{"formula": "BiCr₂P", "sg": "P-6m2, no. 187", "xc": "revPBE", "total magnetic moment per atom [Bohr magnetons per atom]": 1.50}
{"formula": "L10 NiFe", "sg": "P4/mmm", "xc": "DFT-LDA", "total magnetic moment per atom [Bohr magnetons per atom]": 1.60, "experimental value": "Fe0.5Ni0.5 (alloy, Fm-3m): saturation moment per atom 1.56 μB (single crystal, 300 K, disordered, volume magnetization)"}
{"formula": "Ca₃Co₃Sb₄", "sg": "I-42d, no. 122", "xc": "DFT (PBE)", "total magnetic moment per atom [Bohr magnetons per atom]": 0.05}
{"formula": "C14 Mn₂Zr", "xc": "DFT (PBEsol)", "remark": "doubtful", "total magnetic moment per atom [Bohr magnetons per atom]": 0.33}
{"formula": "Co₄GePt", "sg": "P-6m2, no. 187", "xc": "optB86b-vdW", "total magnetic moment per atom [Bohr magnetons per atom]": 0.93}
{"formula": "Fe₄HfTa", "sg": "P6₃mc, no. 186", "case": "+1.5% isotropic strain within the (0001) plane", "xc": "DFT (PBE)", "total magnetic moment per atom [Bohr magnetons per atom]": 0.99}
{"formula": "FeS", "sg": "Fm-3m, no. 225", "xc": "DFT (PBE)", "remark": "not the ground state", "total magnetic moment per atom [Bohr magnetons per atom]": 1.71}
{"formula": "Pb2CdFeO4", "sg": "Pmmm", "xc": "DFT (PBEsol)", "total magnetic moment per atom [Bohr magnetons per atom]": 0.39}
{"formula": "CrNbO₄", "sg": "Cmmm, no. 65", "case": "[010] axis strained uniaxially by +2.25%", "xc": "revPBE", "total magnetic moment per atom [Bohr magnetons per atom]": 0.50}
{"formula": "CdCl₄Ni", "sg": "C2/m, no. 12", "case": "[010] axis strained uniaxially by +2.4%", "xc": "LDA+U", "total magnetic moment per atom [Bohr magnetons per atom]": 0.33}
{"formula": "Ag₂F₈MnTi", "sg": "I-4, no. 82", "xc": "PBE+U", "total magnetic moment per atom [Bohr magnetons per atom]": 0.42}
{"formula": "Bi₂Cr₄Mn", "sg": "I4/mcm, no. 140", "xc": "DFT (PBE)", "total magnetic moment per atom [Bohr magnetons per atom]": 0.81}